Computed values

formula & symmetry & case & functional & calculated band gap [eV] & measured \\
\hline
wurtzite CdSe & P63mc & (11-20) surface, 6.4 Å film & HSE06@PBE & 2.52 & CdSe (P63mc): band gap 1.75 eV (n-type) \\